ZnCdSn2As4 [P1] | r2SCAN | mass density: 5.541 g/cm3 | mean NN distance: 2.540 Å | unit-cell parameter a: 7.312 Å | cell length b: 7.319 Å | c: 13.40 Å | mean interatomic distance between tin and its 4 nearest neighbouring atoms: 2.625 Å
AlBrI2 [Cm], neutral Al interstitial, 36-atom cell, from the pure elements | r²SCAN+D4 (remark: doubtful: it includes the strain energy of another functional's geometry) | formation enthalpy: 2.75 eV
ordered AlP$_{0.5}$As$_{0.5}$ [Pca2$_{1}$] | HSE06 | computed band gap E$_{g}$: 1.35 eV
Mo$_{4}$Si$_{3}$V, (101) surface slab, about 11 Å thick (on the ordered crystal's own axes) | vdW-DF-cx | N(E) within ~0.2 eV of E$_{F}$: 0.842 states/eV per atom
(100) ordered Sr$_{0.5}$Ca$_{0.5}$CrO$_{4}$ surface [I$\bar{4}$m2], 11.1 Å film | SG4 | electron affinity: 4.59 eV
RuPtP [F-43m], (110) surface, 3.9 Å film | LDA (remark: doubtful: it includes the strain energy of another functional's geometry) | surface energy σ: 2.24 J/m²
KRbS [Pnma] | PBEsol | formation energy per atom: -1.07 eV/atom
(11$\bar{2}$0) O$_{6}$Ta$_{2}$V surface [P$\bar{3}$1m], 10.3 Å film | LDA+U | magnetic moment: 0.33 Bohr magnetons per atom
AgAuHg$_{2}$S$_{2}$ [P$\bar{1}$] | r2SCAN | atomic volume: 24.3 Å³/atom
(101) Nb$_{3}$Si$_{2}$ surface [P4/mbm], 9.3 Å film | r2SCAN | WF: 3.80 eV
(110) Cu$_{2}$Pt$_{3}$W surface [P4/mmm], 7.8 Å film | PET-OMAD-S (machine-learned potential) | surface energy σ: 2.36 J/m²
CaZrO$_{3}$ (calcium zirconate) [R3c] | PBEsol | C$_{13}$: 98.60 GPa | C$_{33}$: 197.5 GPa | C$_{44}$: 75.95 GPa | VRH Poisson's ratio: 0.289 | polycrystalline longitudinal sound velocity: 7.484 km/s | v$_{t}$ (polycrystal): 4.074 km/s
(101) Ag$_{8}$Y surface [I4/mmm], 7.6 Å film | SCAN+rVV10 (remark: doubtful: it includes the strain energy of another functional's geometry) | surface energy σ: 1.18 J/m²
La2GeI2 [P-3m1], sheet, 3 layers | r²SCAN+D3(BJ) | VBM depth below vacuum: 5.06 eV
(001) FeGeHf surface [P4/nmm], 12.4 Å film | HSE06 (remark: doubtful: it includes the strain energy of another functional's geometry) | surface energy σ: 1.10 J/m²
Ta2MoGa [P4/mmm], Al substituting for Ga, 1 in 8 | r²SCAN+rVV10 | ΔE$_{sub}$: 0.10 eV